## Ga dangling bond (backed by three N) with added H near the interface of SiO2 on the polar faces of Al0.25Ga0.75N, 0.5 Å into the Al0.25Ga0.75N from interface 1, the metal face, (0001), of Al0.25Ga0.75N against SiO2
r²SCAN results
remark: one site in one model; a lower structure may be missing; a nearby site is lower; a lower state of another sort isn't counted; not checked against measurements
binding energy (positive if bound) relative to a free H atom (charge +1 before and after): 1.17 eV

## H-decorated O vacancy near the interface of amorphous SiO2 on amorphous InGaZnO4 (interface model 2), 1.2 Å into the amorphous InGaZnO4 from interface 1
HISS results
remark: one site in one model; not checked against measurements
binding energy (positive if bound) relative to a free H atom (charge +1 before and after): 3.55 eV

## near-interface Al_Ga plus H in an a-Al2O3/a-InGa3Zn2O8 stack, 0.3 Å into the amorphous InGa3Zn2O8 from interface 1
HISS results
remark: one site in one model; not checked against measurements
binding energy (positive if bound) relative to a free H atom (Fermi level at the VBM of amorphous InGa3Zn2O8): 6.22 eV
binding energy (positive if bound) relative to a free H atom (Fermi level at mid-gap of amorphous InGa3Zn2O8): 4.31 eV
binding energy (positive if bound) relative to a free H atom (Fermi level at the CBM of amorphous InGa3Zn2O8): 2.41 eV

## near-interface Cu_Ga plus H in an a-Al2O3/a-InGaZnO4 stack, 1.9 Å into the amorphous InGaZnO4 from interface 1
r²SCAN results
remark: one site in one model; an unsure charge correction; not checked against measurements
binding energy (positive if bound) relative to a free H atom (charge -1 before and after): 3.20 eV
binding energy (positive if bound) relative to a free H atom (Fermi level at the CBM of amorphous InGaZnO4): 3.65 eV

## missing In atom with H added, near the boundary of amorphous HfO2 on amorphous In2O3, 3.0 Å into the amorphous In2O3 from interface 1
r²SCAN results
remark: one site in one model; includes a wider rearrangement of the stack; a broken-symmetry spin state; its depth differs with its charge; not checked against measurements
binding energy (positive if bound) relative to a free H atom (charge +3 before and after): 4.82 eV
binding energy (positive if bound) relative to a free H atom (charge +2 before and after): 4.54 eV

## near-interface N dangling-bond defect (N bonded to two Si) with additional H in Si3N4/Si(001), 0.6 Å into the amorphous Si3N4 from interface 2
HISS results
remark: one site in one model; a lower structure may be missing; not checked against measurements
binding energy (positive if bound) relative to a free H atom (Fermi level at the VBM of Si): 4.19 eV
binding energy (positive if bound) relative to a free H atom (Fermi level at mid-gap of Si): 3.49 eV
binding energy (positive if bound) relative to a free H atom (Fermi level at the CBM of Si): 2.78 eV

## missing O atom with H added, near the boundary of amorphous HfO2 on amorphous InGaZn4O7, 0.9 Å into the amorphous InGaZn4O7 from interface 2
HSE06 results
remark: one site in one model; the passivant doesn't stay bonded at the defect; includes a wider rearrangement of the stack; not checked against measurements
binding energy (positive if bound) relative to a free H atom (charge +1 before and after): 3.89 eV

## near-interface Ti_In plus H in an a-HfO2/a-In3GaZn2O8 stack, 3.1 Å into the amorphous In3GaZn2O8 from interface 1
HSE06 results
remark: one site in one model; not checked against measurements
binding energy (positive if bound) relative to a free H atom (Fermi level at the VBM of amorphous In3GaZn2O8): 4.84 eV
binding energy (positive if bound) relative to a free H atom (Fermi level at mid-gap of amorphous In3GaZn2O8): 3.71 eV
binding energy (positive if bound) relative to a free H atom (Fermi level at the CBM of amorphous In3GaZn2O8): 2.58 eV

## O dangling bond (backed by one Si) with added H near the interface of SiO2 on Si(001) (model 2), 3.8 Å into the amorphous SiO2 from interface 2
HSE06 results
remark: one site in one model; its depth differs with its charge; a lower structure may be missing; this method missed its lab check
binding energy (positive if bound) relative to a free H atom (Fermi level at the VBM of Si): 5.04 eV
binding energy (positive if bound) relative to a free H atom (Fermi level at mid-gap of Si): 4.47 eV
binding energy (positive if bound) relative to a free H atom (Fermi level at the CBM of Si): 3.91 eV

## near-interface Sn_In plus H in an a-Al2O3/a-In3GaZn2O8 stack, 0.0 Å into the amorphous Al2O3 from interface 1
HSE06 results
remark: one site in one model; not checked against measurements
binding energy (positive if bound) relative to a free H atom (charge +1 before and after): 1.67 eV
binding energy (positive if bound) relative to a free H atom (Fermi level at the VBM of amorphous In3GaZn2O8): 5.16 eV
binding energy (positive if bound) relative to a free H atom (Fermi level at mid-gap of amorphous In3GaZn2O8): 4.03 eV
binding energy (positive if bound) relative to a free H atom (Fermi level at the CBM of amorphous In3GaZn2O8): 2.90 eV

## O vacancy with added H near the interface of amorphous Al2O3 on β-Ga2O3(-201), 1.1 Å into the β-Ga2O3 from interface 1
r²SCAN results
remark: one site in one model; not checked against measurements
binding energy (positive if bound) relative to a free H atom (charge +1 before and after): 3.59 eV
binding energy (positive if bound) relative to a free H atom (Fermi level at mid-gap of β-Ga2O3): 3.23 eV
binding energy (positive if bound) relative to a free H atom (Fermi level at the CBM of β-Ga2O3): 1.72 eV

## Ge dangling bond (backed by two Si and one Ge) with added H near the interface of SiO2 on relaxed Si0.75Ge0.25(001), 1.4 Å into the Si0.75Ge0.25 from interface 1
HISS results
remark: one site in one model; a lower structure may be missing; the same calculation in HSE06 missed its lab check
binding energy (positive if bound) relative to a free H atom (charge 0 before and after): 3.13 eV
binding energy (positive if bound) relative to a free H atom (Fermi level at the VBM of Si0.75Ge0.25): 2.85 eV
binding energy (positive if bound) relative to a free H atom (Fermi level at mid-gap of Si0.75Ge0.25): 3.13 eV
binding energy (positive if bound) relative to a free H atom (Fermi level at the CBM of Si0.75Ge0.25): 2.95 eV

## a Si dangling bond (backed by three C) with added H near the interface of SiO2 on 4H-SiC(11-20), 0.8 Å into the 4H-SiC from interface 1
HISS results
remark: one site in one model; a lower structure may be missing; the same calculation in HSE06 missed its lab check
binding energy (positive if bound) relative to a free H atom (charge +1 before and after): 2.14 eV
binding energy (positive if bound) relative to a free H atom (charge 0 before and after): 3.95 eV
binding energy (positive if bound) relative to a free H atom (Fermi level at the VBM of 4H-SiC): 2.14 eV
binding energy (positive if bound) relative to a free H atom (Fermi level at mid-gap of 4H-SiC): 3.94 eV
binding energy (positive if bound) relative to a free H atom (Fermi level at the CBM of 4H-SiC): 3.61 eV

## O dangling bond (backed by one Hf) with added H near the interface of amorphous HfO2 on monolayer WSe2, 1.3 Å into the amorphous HfO2 from interface 1
r2SCAN+rVV10 results
remark: one site in one model; a lower structure may be missing; not checked against measurements
binding energy (positive if bound) relative to a free H atom (charge 0 before and after): 5.44 eV
binding energy (positive if bound) relative to a free H atom (Fermi level at the VBM of monolayer WSe2): 5.05 eV
binding energy (positive if bound) relative to a free H atom (Fermi level at mid-gap of monolayer WSe2): 4.35 eV
binding energy (positive if bound) relative to a free H atom (Fermi level at the CBM of monolayer WSe2): 3.65 eV

## missing O atom with H added, near the boundary of amorphous HfO2 on amorphous SiO2, 1.2 Å into the amorphous HfO2 from interface 1
HSE06 results
remark: one site in one model; not checked against measurements
binding energy (positive if bound) relative to a free H atom (charge +1 before and after): 3.62 eV
binding energy (positive if bound) relative to a free H atom (charge 0 before and after): 2.68 eV

## Si dangling bond (backed by two Ge and one Si) with added H near the interface of HfO2/SiO2 on Si0.75Ge0.25(001) strained to Si, 0.6 Å into the Si0.75Ge0.25 from interface 4, the lower (001) face of Si0.75Ge0.25 against SiO2
HSE06 results
remark: one site in one model; a lower structure may be missing; this method missed its lab check
binding energy (positive if bound) relative to a free H atom (charge 0 before and after): 3.32 eV
binding energy (positive if bound) relative to a free H atom (Fermi level at the VBM of Si0.75Ge0.25): 3.32 eV
binding energy (positive if bound) relative to a free H atom (Fermi level at mid-gap of Si0.75Ge0.25): 3.32 eV
binding energy (positive if bound) relative to a free H atom (Fermi level at the CBM of Si0.75Ge0.25): 2.89 eV

## vacant Ga site with added H near the interface between amorphous HfO2 and the amorphous InGa3Zn2O8 beneath it, 3.0 Å into the amorphous InGa3Zn2O8 from interface 1
HSE06 results
remark: one site in one model; the defect moves or rebonds away from this site; includes a wider rearrangement of the stack; the passivant doesn't stay bonded at the defect; not checked against measurements
binding energy (positive if bound) relative to a free H atom (charge +3 before and after): 5.88 eV
binding energy (positive if bound) relative to a free H atom (charge +2 before and after): 4.60 eV

## O dangling bond (backed by three Hf) with added H near the interface of amorphous HfO2 on monolayer MoS2, 2.0 Å into the amorphous HfO2 from interface 1
HSE06+D3(BJ) results
remark: one site in one model; the carrier is trapped on other atoms nearby; a lower structure may be missing; not checked against measurements
binding energy (positive if bound) relative to a free H atom (charge 0 before and after): 4.75 eV
binding energy (positive if bound) relative to a free H atom (Fermi level at the VBM of monolayer MoS2): 4.75 eV

## O vacancy near the Si4O5N2-on-Si(001) interface after H addition to the defect, 0.3 Å into the amorphous Si4O5N2 from interface 1
HSE06 results
remark: one site in one model; its depth differs with its charge; not checked against measurements
binding energy (positive if bound) relative to a free H atom (Fermi level at the CBM of Si): 1.98 eV

## missing O atom with H added, near the boundary of amorphous Al2O3 on amorphous SiO2, 0.6 Å into the amorphous Al2O3 from interface 1
HISS results
remark: one site in one model; a lower structure may be missing; includes a wider rearrangement of the stack; not checked against measurements
binding energy (positive if bound) relative to a free H atom (Fermi level at mid-gap of amorphous Al2O3): 4.51 eV

## Si dangling bond (backed by three N) with added H near the interface of SiO2 on Si3N4, 2.0 Å into the amorphous Si3N4 from interface 1
HSE06 results
remark: one site in one model; a lower structure may be missing; not checked against measurements
binding energy (positive if bound) relative to a free H atom (charge 0 before and after): 4.10 eV
binding energy (positive if bound) relative to a free H atom (Fermi level at the VBM of amorphous Si3N4): 2.99 eV
binding energy (positive if bound) relative to a free H atom (Fermi level at mid-gap of amorphous Si3N4): 4.10 eV
binding energy (positive if bound) relative to a free H atom (Fermi level at the CBM of amorphous Si3N4): 2.44 eV

## Cu on In's site with added H near the interface of amorphous Al2O3 on bixbyite In2O3(001), 3.7 Å into the bixbyite In2O3 from interface 1
HSE06 results
remark: one site in one model; not checked against measurements
binding energy (positive if bound) relative to a free H atom (charge 0 before and after): 4.65 eV
binding energy (positive if bound) relative to a free H atom (charge -1 before and after): 2.58 eV
binding energy (positive if bound) relative to a free H atom (Fermi level at the VBM of bixbyite In2O3): 5.64 eV
binding energy (positive if bound) relative to a free H atom (Fermi level at mid-gap of bixbyite In2O3): 4.65 eV
binding energy (positive if bound) relative to a free H atom (Fermi level at the CBM of bixbyite In2O3): 3.45 eV

## missing O atom with H added, near the boundary of amorphous Al2O3 on amorphous InGaZn4O7, 0.1 Å into the amorphous Al2O3 from interface 1
HSE06 results
remark: one site in one model; a nearby site is lower; a lower state of another sort isn't counted; a lower structure may be missing; the passivant doesn't stay bonded at the defect; includes a wider rearrangement of the stack; its depth differs with its charge; not checked against measurements
binding energy (positive if bound) relative to a free H atom (charge +2 before and after): 0.62 eV

## missing O atom with H added, near the boundary of amorphous HfO2 on amorphous InGaZnO4, 1.0 Å into the amorphous InGaZnO4 from interface 1
HSE06 results
remark: one site in one model; not checked against measurements
binding energy (positive if bound) relative to a free H atom (charge 0 before and after): 1.69 eV